Computed values

PBE0-D3(BJ)/SMD//B3LYP-D4 predicts that aqueous Si–N bond cleavage by F⁻ at a SiH-NH corner site of the Si4(NH)6 cage model of silicon nitride (other corners H-terminated) (microsolvated by 3 extra waters, 1 mol/L etchant, associative route) (remark: this method missed its lab check) has a ΔG_RC relative to isolated reactants (T = 25 °C) of 23.7 kJ/mol, a ΔG‡(TS1) vs. separated reactants (Si–F formation, 25 °C) of 51.4 kJ/mol, a free-energy difference at 25 °C (first intermediate, an adduct, minus separated reactants) of 31.1 kJ/mol, a TS2 free energy referenced to the free reactants (H-transfer step, T = 25 °C) of 41.0 kJ/mol, a Gibbs free energy of the second intermediate (adduct) relative to the separated reactants at 25 °C of 33.7 kJ/mol and a ΔG of the product complex vs. separated reactants (25 °C) of -46.0 kJ/mol.

ωB97M-V/C-PCM//B3LYP-D4 predicts that Si–C scission (cluster: Si(OH)F2-CH3, model for: low-k OSG, etchant: HF, solvent: water) (microsolvated by 3 extra waters, 1 mol/L etchant, associative route) (remark: this method missed its lab check) has a ΔG_RC relative to isolated reactants (T = 25 °C) of 27.6 kJ/mol, a ΔG‡(TS1) relative to separated reactants (Si–F formation + 2 H transfers, 25 °C) of 60.5 kJ/mol, a Gibbs free energy of the intermediate (adduct) relative to the separated reactants at 25 °C of 27.0 kJ/mol, a ΔG(TS2) vs. separated reactants (Si–C scission, 2 H transfers, 25 °C) of 154.7 kJ/mol and a ΔG of the product complex vs. separated reactants (25 °C) of -47.7 kJ/mol.

ωB97M-V/C-PCM//B3LYP-D4 gives the In(OH)2(H2O)-PH2 + Cl2 reaction in water (In–P bond oxidation, cluster model of InP) (3 additional explicit water molecules, 1 M etchant, stepwise oxidation) (remark: this method missed its lab check; includes the metal's uptake of water; the metal may hold too few waters) a ΔG_RC relative to isolated reactants (T = 25 °C) of -3.3 kJ/mol, a Gibbs energy of the intermediate relative to the separated reactants (with the bond whole and no new group other than water on the metal after the oxidant has split, 25 °C) of -243.7 kJ/mol, a Gibbs free energy of TS2 (In–P bond cleavage) relative to the separated reactants at 25 °C of -235.1 kJ/mol and a ΔG of the product complex vs. separated reactants (25 °C) of -375.8 kJ/mol.

ωB97M-V/SMD//B3LYP-D4 predicts that aqueous Sn–N bond cleavage by H2O2 (O–O bond intact) in the Sn(OH)3-NHSn(OH)3 cluster model of an oxidized tin nitride surface (3 extra explicit H2O, [etchant] = 1 M, incoming ligand coordinates to the metal first) (remark: this method missed its lab check; includes the metal's uptake of water; the metal may hold too few waters; forms with a further bridge, which can be much lower, were left out) has a ΔG_RC relative to isolated reactants (T = 25 °C) of -92.4 kJ/mol, a Gibbs energy of the first transition state relative to the separated reactants (Sn-O forms, Sn-O breaks and H transfer, 25 °C) of 9.3 kJ/mol, a ΔG of the intermediate vs. separated reactants (bond intact, new ligand other than H2O on the metal, 25 °C) of -80.6 kJ/mol, a Gibbs free energy of TS2 (Sn–N bond cleavage) relative to the separated reactants at 25 °C of -25.2 kJ/mol and a ΔG of the product complex vs. separated reactants (25 °C) of -83.0 kJ/mol.

LC-ωPBE-D3(BJ)/SMD//B3LYP-D4 gives the aqueous cleavage of the Si-O bond of Si(CH3)(OH)2-OSiH3 (a cluster model of a low-k organosilicate) by HO2⁻ (keeping its O-O bond) (microsolvated by 3 extra waters, 1 mol/L etchant, associative route) (remark: this method missed its lab check) a ΔG_RC relative to isolated reactants (T = 25 °C) of -8.9 kJ/mol, a ΔG‡(TS1) vs. separated reactants (Si–O formation, 25 °C) of 36.2 kJ/mol, a Gibbs free energy of the intermediate (adduct) relative to the separated reactants at 25 °C of 25.8 kJ/mol, a Gibbs free energy of TS2 (Si–O bond cleavage) relative to the separated reactants at 25 °C of 56.9 kJ/mol and a ΔG of the product complex vs. separated reactants (25 °C) of 11.7 kJ/mol.

PBE0-D3(BJ)/SMD//B3LYP-D4 gives HF-induced Sn–O bond scission in Sn(OH)3-OSi(OH)3 (a cluster representing tin silicate) in water (3 extra explicit H2O, [etchant] = 1 M, incoming ligand coordinates to the metal first) (remark: this method missed its lab check; includes the metal's uptake of water; the metal may hold too few waters; forms with a further bridge, which can be much lower, were left out) a ΔG_RC relative to isolated reactants (T = 25 °C) of -37.8 kJ/mol, a ΔG‡(TS1) relative to separated reactants (Sn–F formation + 2 H transfers, 25 °C) of 5.8 kJ/mol, a ΔG of the intermediate vs. separated reactants (bond intact, new ligand other than H2O on the metal, 25 °C) of -31.7 kJ/mol, a Gibbs free energy of TS2 (Sn–O bond cleavage) relative to the separated reactants at 25 °C of -15.9 kJ/mol and a ΔG of the product complex vs. separated reactants (25 °C) of -42.0 kJ/mol.

ωB97M-V/C-PCM//B3LYP-D4 gives the Si–Si bond-breaking reaction between HF2⁻ and SiH(GeH3)(SiH3)-SiH3, a cluster model for SiGe, in water (microsolvated by 3 extra waters, 1 mol/L etchant, associative route) (remark: this method missed its lab check) a ΔG_RC relative to isolated reactants (T = 25 °C) of 42.0 kJ/mol, a ΔG‡(TS1) vs. separated reactants (Si–F formation, 25 °C) of 58.6 kJ/mol, a Gibbs free energy of the intermediate (adduct) relative to the separated reactants at 25 °C of 56.6 kJ/mol, a second transition-state free energy at 25 °C for silicon–silicon bond cleavage with 2 hydrogen transfers, referenced to infinitely separated reactants of 126.0 kJ/mol and a ΔG of the product complex vs. separated reactants (25 °C) of -47.6 kJ/mol.

LC-ωPBE-D3(BJ)/SMD//B3LYP-D4 predicts that the aqueous reaction Si(NH2)3-N(SiH3)2 + H2F3⁻ (Si–N scission, SiN_x cluster model) (microsolvated by 3 extra waters, 1 mol/L etchant, associative route) (remark: this method missed its lab check) has a ΔG_RC relative to isolated reactants (T = 25 °C) of -5.7 kJ/mol, a ΔG‡(TS1) vs. separated reactants (Si–F formation, 25 °C) of 23.0 kJ/mol, a free-energy difference at 25 °C (first intermediate, an adduct, minus separated reactants) of -28.7 kJ/mol, a Gibbs free energy of the second intermediate (adduct) relative to the separated reactants at 25 °C of 6.4 kJ/mol, a Gibbs free energy change from the isolated reactants to transition state 3 (silicon–nitrogen bond scission) at 25 °C of 13.8 kJ/mol and a ΔG of the product complex vs. separated reactants (25 °C) of -72.0 kJ/mol.

LC-ωPBE-D3(BJ)/SMD//B3LYP-D4 predicts that the aqueous cleavage of the B-O bond of B(OH)2-OSi(OH)3 (a cluster model of borosilicate glass) by OH⁻ with N(CH3)4⁺ (associative route in 1 M pre-associated etchant with 3 extra explicit solvent waters) (remark: this method missed its lab check) has a ΔG_RC relative to isolated reactants (T = 25 °C) of -26.2 kJ/mol, a G_rel of the B–O bond-forming, H-transfer transition state TS1 (25 °C, zero at separated reactants) of 7.2 kJ/mol, a Gibbs free energy of the intermediate (adduct) relative to the separated reactants at 25 °C of -31.1 kJ/mol, a Gibbs free energy of TS2 (B–O bond cleavage) relative to the separated reactants at 25 °C of 7.0 kJ/mol and a ΔG of the product complex vs. separated reactants (25 °C) of -29.0 kJ/mol.

ωB97M-V/SMD//B3LYP-D4 predicts that the aqueous oxidation of the Si-Si bond of Si(OSiH3)2(SiH3)-SiH3 (a cluster model of silicon under its native oxide) by HO2⁻ (3 further explicit waters, etchant at 1 mol/L, multistep oxidation) (remark: this method missed its lab check) has a ΔG_RC relative to isolated reactants (T = 25 °C) of 17.8 kJ/mol, a Gibbs free energy of the intermediate (adduct) relative to the separated reactants at 25 °C of -9.7 kJ/mol, a ΔG(isolated reactants → TS2) at 25 °C (Si-O forms while Si-Si and O-O break in TS2) of 13.3 kJ/mol and a ΔG of the product complex vs. separated reactants (25 °C) of -557.2 kJ/mol.

LC-ωPBE-D3(BJ)/SMD//B3LYP-D4 gives the aqueous cleavage of the Si-O bond of SiH2(SiH3)-OH (a cluster model of silicon) by HF2⁻ (3 further explicit waters, etchant at 1 mol/L, associative path) (remark: this method missed its lab check) a ΔG_RC relative to isolated reactants (T = 25 °C) of 22.2 kJ/mol, a ΔG‡(TS1) vs. separated reactants (Si–F formation, 25 °C) of 61.0 kJ/mol, a Gibbs free energy of the intermediate (adduct) relative to the separated reactants at 25 °C of 31.9 kJ/mol, a ΔG(separated reactants → TS2) for Si–O bond cleavage with 2 transfers of H at 25 °C of 44.3 kJ/mol and a ΔG of the product complex vs. separated reactants (25 °C) of -0.1 kJ/mol.

ωB97M-V/SMD//B3LYP-D4 predicts that the aqueous cleavage of the Al-O bond of Al(OH)2(H2O)-OSi(OH)3 (a cluster model of a silicate of Al) by acid hydrolysis with H3O⁺ (1 M etchant, +3 explicit H2O, hydrolytic cleavage) (remark: this method missed its lab check; includes the metal's uptake of water; the metal may hold too few waters; forms with a further bridge, which can be much lower, were left out) has a ΔG_RC relative to isolated reactants (T = 25 °C) of -17.7 kJ/mol, a free energy change from the separate reactants to the Al-O bond-breaking transition state at 25 °C of 23.0 kJ/mol and a ΔG of the product complex vs. separated reactants (25 °C) of 9.0 kJ/mol.

LC-ωPBE-D3(BJ)/SMD//B3LYP-D4 gives the oxidation of the Si–H bond in the SiGe cluster model SiH(GeH3)2–H by HO2⁻ in water (3 additional explicit water molecules, 1 M etchant, stepwise oxidation) (remark: this method missed its lab check) a ΔG_RC relative to isolated reactants (T = 25 °C) of 20.1 kJ/mol, a ΔG‡(TS1) vs. separated reactants (Si–O formation, 25 °C) of 36.0 kJ/mol, a Gibbs free energy of the intermediate (adduct) relative to the separated reactants at 25 °C of 27.2 kJ/mol, a Gibbs free energy change from the separate reactants to transition state 2 (O–H bond formation, Si–H and O–O bond rupture, H transfer) at 25 °C of 113.3 kJ/mol and a ΔG of the product complex vs. separated reactants (25 °C) of -412.9 kJ/mol.

LC-ωPBE-D3(BJ)/SMD//B3LYP-D4 gives the Si(NH2)2F-NHSiH3 + H2O reaction in aqueous solution (Si–N cleavage, silicon nitride cluster model) (1 further explicit water, in pure water, associative path) (remark: this method missed its lab check) a ΔG_RC relative to isolated reactants (T = 25 °C) of 18.2 kJ/mol, a ΔG‡(TS1) relative to separated reactants (Si–O formation + 2 H transfers, 25 °C) of 68.7 kJ/mol, a free-energy difference at 25 °C (first intermediate, an adduct, minus separated reactants) of -30.0 kJ/mol, a Gibbs free energy of the second intermediate (adduct) relative to the separated reactants at 25 °C of 38.9 kJ/mol, a Gibbs free energy of the third intermediate (adduct) relative to the separated reactants at 25 °C of 21.5 kJ/mol and a G(TS4) − G(separated reactants) for Si-N cleavage at 25 °C of 35.2 kJ/mol.

ωB97M-V/C-PCM//B3LYP-D4 predicts that the oxidation of the Ge–H bond in the SiGe cluster model Ge(SiH3)(OH)2–H by HO2⁻ in water (3 extra explicit waters, c(etchant) = 1 mol/L, oxidation in one step) (remark: this method missed its lab check) has a ΔG_RC relative to isolated reactants (T = 25 °C) of 10.0 kJ/mol and a ΔG of the product complex vs. separated reactants (25 °C) of -374.8 kJ/mol.

PBE0-D3(BJ)/SMD//B3LYP-D4 gives Ga-N bond breaking by H2O in the water-solvated Ga(OH)2(H2O)-NHGa(OH)2(H2O) cluster model of GaN (pure-water hydrolysis, 3 explicit water molecules added) (remark: this method missed its lab check; includes the metal's uptake of water; the metal may hold too few waters; forms with a further bridge, which can be much lower, were left out) a ΔG_RC relative to isolated reactants (T = 25 °C) of -17.8 kJ/mol, a free energy change from the separate reactants to the Ga-N bond-breaking transition state at 25 °C of 49.1 kJ/mol and a ΔG of the product complex vs. separated reactants (25 °C) of -31.1 kJ/mol.